Simulation summary

When the (100) facet of AIS in #31 (film thickness 8.2 Å) is calculated with DFT (r2SCAN), the mean nearest-neighbour (NN) spacing is 2.431 Å, the height difference between the highest and lowest nuclei in the film is 7.157 Å and the minimum interatomic distance is 2.357 Å.
When the (11-20) surface of BeCdSSe in P3m1 (17.1 Å film) is calculated with hybrid DFT (HSE06), the mean nearest-neighbour (NN) spacing is 2.263 Å, the height difference between the highest and lowest nuclei in the film is 16.29 Å and the minimum interatomic distance is 2.055 Å.
When a (0001) film of Li2NiO2 (about 10 Å thick, with Na for the outermost Li) is calculated with DFT (PBEsol), the mean nearest-neighbour (NN) spacing is 2.015 Å, the geometric thickness (center to center of the outermost atoms) is 9.544 Å and the distance from a substituted site to the nearest host atom in the film is 2.205 Å.
We ran DFT (r2SCAN) on the (001) facet of barium molybdenum oxide (Ba₂MoO₄) in #139 (film thickness 6.7 Å) and found that its mean nearest-neighbour (NN) spacing is 2.251 Å, its height difference between the highest and lowest nuclei in the film is 4.131 Å and its minimum interatomic distance is 1.994 Å.